| Formula | System | Functional | Remark | Energy of the transition state less that on the clean surface, both relative to the gas [eV] |
|---|---|---|---|---|
| N transfer from adsorbed N2O to the surface, leaving adsorbed NO, on Ru(0001) already bearing 1.9 MeCp ligands per square nanometer | slab area 1.59 × 10⁻¹⁴ cm² per cell | optB88-vdW//rev-vdW-DF2 | the same calculation in rev-vdW-DF2 missed its lab check on clean surfaces' barriers; the clean surface's value is doubtful; the clean surface's cell may differ in width | -0.11 |
| the reaction H2O2* → OOH* + H* on Rh(111) precovered with 6.0 Cl per nm² | 1.01 nm² cell | rev-vdW-DF2 | this method missed its lab check on clean surfaces' barriers; the clean surface's value is doubtful | 0.26 |